DFT results

| formula | space group | system | functional | result |
|---|---|---|---|---|
| Ba2Ru7O18 | P-1 | - | r²SCAN | D(E) averaged from about 0.4 eV below to about 0.4 eV above EF 0.599 states/eV per atom |
| V9Mo2 | C2/m | (110) surface, 4.0 Å film | HISS | WF 3.88 eV |